compound	system	functional	remark	energy of mixing from BiSbTe3 and BiSbSe3 as such sheets [meV/atom]
Bi₂Sb₂TeSe₅	2D form	r²SCAN+D3(BJ)	doubtful: it includes the strain energy of another functional's geometry	23.71
Bi₂Sb₂Te₃Se₃	2D form	WC	doubtful: it includes the strain energy of another functional's geometry	16.01